Computed values

| Compound | Symmetry | Functional | Result |
|---|---|---|---|
| Sc5Si2Sb | Fmmm | DFT (r2SCAN) | cell parameter a 10.23 Å; lattice constant b 10.25 Å; lattice parameter c 12.68 Å |
| GaInSTe | Pm | DFT (PBEsol) | cell parameter a 4.811 Å; lattice constant b 4.049 Å; lattice parameter c 10.60 Å |
| ordered Mg0.375Zn0.625O | Fmm2 | r²SCAN+D3(BJ) | cell parameter a 6.896 Å; lattice constant b 8.621 Å; lattice parameter c 11.90 Å |
| ZrCaN2 | Imma | DFT (r2SCAN) | cell parameter a 6.616 Å; lattice constant b 9.469 Å; lattice parameter c 6.697 Å; crystal density 5.044 g/cm3; average nearest-neighbour interatomic distance 2.295 Å; mean separation ⟨d⟩ between calcium and its 6 closest neighbors 2.416 Å |